Calculated properties

* IrO(chd)* → Ir(chd)* + O* over the Ir(100) slab, chd: 1,3-cyclohexadiene: r2SCAN+rVV10//rev-vdW-DF2 (remark: this method puts whole depositions too far uphill) reaction energy (each species adsorbed separately) -0.17 eV
* the reaction CHC(O)CHCO* + O* → CC(O)CHCO* + OH* on Rh(100): optB88-vdW//rev-vdW-DF2 (remark: not checked against measurements) reaction energy (each species adsorbed separately) 0.04 eV
* reaction Ni(acac)* + H* → Ni* + Hacac* on Al-terminated Ni2Al3(10-11), Hacac: acetylacetone (enol), acac: acetylacetonate: rev-vdW-DF2 (remark: this method puts whole depositions too far uphill) reaction energy (each species adsorbed separately) 0.77 eV
* the reaction Hf(CH3O)(MeCp)2(CH3)(NH2)* + H* → Hf(CH3O)(MeCp)2(NH2)* + CH4* on Hf/N-terminated HfN(100): optB88-vdW//rev-vdW-DF2 (remark: this method puts whole depositions too far uphill) reaction energy (each species adsorbed separately) -0.80 eV
* reaction Ru(CH3C(CH)CHC(CH2)CH3)* → Ru* + CH3C(CH)CHC(CH2)CH3* on Ru(10-15) precovered with 13.3 O per nm², 1.35 nm² cell: optB88-vdW//rev-vdW-DF2 (remark: this method puts whole depositions too far uphill; the layer rearranges into a higher form than its reference, and a lower one may exist; the search may have missed a lower arrangement of the layer) reaction energy (each species adsorbed separately) 0.61 eV
* CH3* → CH2* + H* step on a θ-CuAl2(101) slab with mixed Al/Cu termination: optB88-vdW//rev-vdW-DF2 (remark: not checked against measurements) reaction energy (each species adsorbed separately) 0.60 eV
* bond-breaking step that turns adsorbed CH3CCHC(CH3)O into adsorbed CH3C(O)CHCCH2 plus hydrogen adatom on Al/Ru-terminated RuAl(110): optB88-vdW//rev-vdW-DF2 (remark: not checked against measurements) reaction energy (each species adsorbed separately) -0.23 eV
* *CH2N → *CH2 + *N on NiAl(100) (Al-terminated): RPBE//rev-vdW-DF2 (remark: not checked against measurements) reaction energy (each species adsorbed separately) -1.00 eV
* reaction cyclo[CH2CH2CH2CHCH]* → cyclo[CH2CH2CHCHCH]* + H* on Si-terminated HfSi(210) (axes b < c < a): optB88-vdW//rev-vdW-DF2 (remark: not checked against measurements) reaction energy (each species adsorbed separately) 0.59 eV
* bare amorphous Al2O3, ligand transfer O* + SF4 → O-SF3* + F*, which hands F to a top Al atom (originally bonded to 3 O), 1.11 nm² cell: HSE06-D3(BJ)//r2SCAN+rVV10 (remark: not checked against measurements; one patch of a glass that a learned potential made) reaction energy (from the separated reactants to the product) -2.23 eV
* the reaction Zr(C2H5)I3* → ZrI3* + C2H5* on Al-terminated D023-ZrAl3(110): rev-vdW-DF2 (remark: this method puts whole depositions too far uphill) reaction energy (each species adsorbed separately) 0.25 eV
* Si(110) with a single hydrogen atom chemisorbed on each first-layer silicon atom, etch step F(g) → F (on the site's neighbour Si), with the surface's Si-Si (the named bond) parted (the first reaction of F• near the Si-Si chain bond of (*Si)(*SiH)SiF2; once the site has reacted with 1 HF), 1.25 nm² cell: HSE06-D3(BJ)//r2SCAN+rVV10 with a CCSD(T) cluster correction (remark: not checked against measurements) reaction energy (from the separated reactants to the product) -2.95 eV
* GeSe2 (amorphous), reaction Ge-Se + HBr → Ge-Br + H-Se of one molecule with one Ge-Se bond, at one 2.36 Å bond picked as typical, with the attacked Ge bonded to 4 Se, and the leaving Se to 2 Ge at an angle of 102° to the bond: r2SCAN+rVV10 (remark: this method missed its lab check on reaction energies; a learned potential made the glass) reaction energy (from the free gas and the empty glass, negative if favourable) 0.33 eV
* reaction Ti(N(CH3)2)* + H* → Ti* + HN(CH3)2* on Si/Ti-terminated Ti5Si3(0001): RPBE//rev-vdW-DF2 (remark: this method puts whole depositions too far uphill; the program warned about an electronic state) reaction energy (each species adsorbed separately) 1.18 eV
* CH3CO* dissociation to CH2CO* + H* at the (111) surface of platinum: optB88-vdW//rev-vdW-DF2 (remark: not checked against measurements) reaction energy (each species adsorbed separately) 0.08 eV
* elementary step HI* → H* + I* on F/Mo(110) (F precoverage 10.7 nm⁻²), 1.12 nm² cell: rev-vdW-DF2 (remark: not checked against measurements; an adsorbed state may be short-lived; the layer rearranges into a higher form than its reference, and a lower one may exist; the layer has a lower arrangement that the search missed) reaction energy (each species adsorbed separately) -2.21 eV
* bond-breaking step that turns adsorbed CH3CH(CH)N into adsorbed CH3C(CH)N plus hydrogen adatom on Co/Si-terminated CoSi2(110): optB88-vdW//rev-vdW-DF2 (remark: not checked against measurements) reaction energy (each species adsorbed separately) 0.06 eV
* SiBr2CH3(ads) → CH3(ads) + SiBr2(ads) on Mo/Si-terminated t-MoSi2(110): optB88-vdW//rev-vdW-DF2 (remark: not checked against measurements) reaction energy (each species adsorbed separately) 0.52 eV
* the reaction Al(C2H5)(hfac)* → Al(hfac)* + C2H5* on Al/Cu-terminated η2-CuAl(001) (axes b < c < a), hfac: hexafluoroacetylacetonate: rev-vdW-DF2 (remark: this method puts whole depositions too far uphill) reaction energy (each species adsorbed separately) 0.56 eV
* amorphous Si3N4 surface with 4.3 F/nm² and 4.3 NH/nm², etch step (*N)2(*NH)SiF + HF(g) + HF(g) → (*N)2SiF2···*NH2 + HF(g) (HF adding across the Si-N back bond (to *NH), with a second HF as the proton's relay), at the Si that starts bonded to F at 1.59, N at 1.69, N at 1.80 and N at 1.84 Å, 1.16 nm² cell: HSE06-D3(BJ)//r2SCAN+rVV10 (remark: not checked against measurements; its edge-sharing tetrahedra may be unusually reactive; one patch of a glass that a learned potential made; one site of one small amorphous model; other bonds change too; the surface is metastable, as it has a lower form) reaction energy (from the separated reactants to the separated products) -2.69 eV
* dissociation of adsorbed SiHI into adsorbed SiI and H on Si/Ti-terminated C54 TiSi2(131) (a < b < c setting): r2SCAN+rVV10//rev-vdW-DF2 (remark: not checked against measurements) reaction energy (each species adsorbed separately) 0.06 eV
* Si2H6* scission to SiH3SiH2* + H* over Ni-terminated δ-phase Ni2Si (100) (lattice axes b < a < c) carrying 5.7 preadsorbed CO per nm², 1.05 nm² cell: r2SCAN+rVV10//rev-vdW-DF2 (remark: not checked against measurements; an adsorbate has partly split; it may split as it lands; the layer rearranges into a higher form than its reference, and a lower one may exist) reaction energy (each species adsorbed separately) -0.30 eV
* TeO2 (amorphous), reaction Te-O + H2O → Te-OH + H-O of one molecule with one Te-O bond, at one 2.13 Å bond picked for a low transition state, with the attacked Te bonded to 4 O, and the leaving O to 2 Te at an angle of 112° to the bond: PBE0-D3(BJ) on r2SCAN+rVV10 geometries (remark: the same calculation in r2SCAN+rVV10 missed its lab check on reaction energies; a learned potential made the glass) reaction energy (from the free gas and the empty glass, negative if favourable) -0.58 eV
* reaction Si3H8* → SiH3SiHSiH3* + H* on Si-terminated MnP-type RhSi(011) (axes b < a < c) precovered with 4.4 PF3 per nm², 1.58 nm² cell: optB88-vdW//rev-vdW-DF2 (remark: not checked against measurements; it may split as it lands; an adsorbed state may be short-lived) reaction energy (each species adsorbed separately) 0.18 eV